Simulation summary

## KMgBiI6 (P312), +1.5% biaxial strain in the (0001) plane
r²SCAN+rVV10 results
volume: 43 Å³/atom

## In₂Ga₃N₅ (R3m), +1% [11-20] uniaxial strain
r2SCAN meta-GGA results
volume: 13 Å³/atom